Simulation summary

With r²SCAN+rVV10, we obtain for amorphous Si24Ag20S56 (remark: a learned potential made the glass; its conductivities tend to be high) a Cahill-Pohl minimum thermal conductivity at 300 K of 0.50 W/(m K), a Cahill-Pohl minimum thermal conductivity at high temperature of 0.53 W/(m K), a longitudinal speed of sound of 3.67 km/s and a transverse speed of sound of 1.89 km/s.
Calculations on non-crystalline Se0.76S0.14Ge0.1 with r²SCAN+rVV10 (remark: a learned potential made the glass; its conductivities tend to be high) yield a Cahill-Pohl minimum thermal conductivity at 300 K of 0.24 W/(m K), a Cahill-Pohl minimum thermal conductivity at high temperature of 0.24 W/(m K), a longitudinal speed of sound of 2.05 km/s and a transverse speed of sound of 1.10 km/s.
With r²SCAN+rVV10, we obtain for non-crystalline zinc indium tin oxide (In/(Zn+In+Sn) = 0.39, Sn/(Zn+In+Sn) = 0.13) (remark: a learned potential made the glass) a Cahill-Pohl minimum thermal conductivity at 300 K of 0.93 W/(m K), a Cahill-Pohl minimum thermal conductivity at high temperature of 1.0 W/(m K), a longitudinal speed of sound of 5.13 km/s and a transverse speed of sound of 2.52 km/s.
Calculations on non-crystalline Hf0.53Al0.47O1.77 with r²SCAN+rVV10 (remark: a learned potential made the glass) yield a Cahill-Pohl minimum thermal conductivity at 300 K of 1.1 W/(m K), a Cahill-Pohl minimum thermal conductivity at high temperature of 1.2 W/(m K), a longitudinal speed of sound of 5.56 km/s and a transverse speed of sound of 2.88 km/s.
With r²SCAN+rVV10, we obtain for amorphous As40Te33Se27 (remark: a learned potential made the glass; its conductivities tend to be high) a Cahill-Pohl minimum thermal conductivity at 300 K of 0.25 W/(m K), a Cahill-Pohl minimum thermal conductivity at high temperature of 0.25 W/(m K), a longitudinal speed of sound of 2.16 km/s and a transverse speed of sound of 1.14 km/s.
With r²SCAN+rVV10, we obtain for non-crystalline indium gallium oxide (In0.71Ga0.29O1.5) (remark: a learned potential made the glass) a Cahill-Pohl minimum thermal conductivity at 300 K of 0.91 W/(m K), a Cahill-Pohl minimum thermal conductivity at high temperature of 1.0 W/(m K), a longitudinal speed of sound of 5.04 km/s and a transverse speed of sound of 2.56 km/s.
With r²SCAN+rVV10, we obtain for non-crystalline Te0.4Si0.36As0.24 (remark: a learned potential made the glass; its conductivities tend to be high) a Cahill-Pohl minimum thermal conductivity at 300 K of 0.33 W/(m K), a Cahill-Pohl minimum thermal conductivity at high temperature of 0.34 W/(m K), a longitudinal speed of sound of 2.80 km/s and a transverse speed of sound of 1.56 km/s.
Calculations on non-crystalline S0.7Sb0.22Ge0.08 with r²SCAN+rVV10 (remark: a learned potential made the glass; its conductivities tend to be high) yield a Cahill-Pohl minimum thermal conductivity at 300 K of 0.31 W/(m K), a Cahill-Pohl minimum thermal conductivity at high temperature of 0.32 W/(m K), a longitudinal speed of sound of 2.49 km/s and a transverse speed of sound of 1.34 km/s.
Calculations on non-crystalline Si0.61Ti0.25Al0.08Zr0.06O1.96 with r²SCAN+rVV10 (remark: a learned potential made the glass) yield a Cahill-Pohl minimum thermal conductivity at 300 K of 1.0 W/(m K), a Cahill-Pohl minimum thermal conductivity at high temperature of 1.2 W/(m K), a longitudinal speed of sound of 5.58 km/s and a transverse speed of sound of 3.27 km/s.
With r²SCAN+rVV10, we obtain for non-crystalline Si0.5Al0.36Ti0.14O1.82 (remark: a learned potential made the glass) a Cahill-Pohl minimum thermal conductivity at 300 K of 1.2 W/(m K), a Cahill-Pohl minimum thermal conductivity at high temperature of 1.4 W/(m K), a longitudinal speed of sound of 6.32 km/s and a transverse speed of sound of 3.64 km/s.
With r²SCAN+rVV10, we obtain for non-crystalline Ta0.54Si0.3Al0.08La0.08O2.19 (remark: a learned potential made the glass) a Cahill-Pohl minimum thermal conductivity at 300 K of 0.78 W/(m K), a Cahill-Pohl minimum thermal conductivity at high temperature of 0.84 W/(m K), a longitudinal speed of sound of 4.19 km/s and a transverse speed of sound of 2.39 km/s.
Calculations on non-crystalline BCNH (atomic ratio B:C:N:H = 60:17:15:8, density 2.468 g/cm³) with r²SCAN+rVV10 (remark: a learned potential made the glass) yield a Cahill-Pohl minimum thermal conductivity at 300 K of 1.9 W/(m K), a Cahill-Pohl minimum thermal conductivity at high temperature of 4.1 W/(m K), a longitudinal speed of sound of 12.6 km/s and a transverse speed of sound of 7.48 km/s.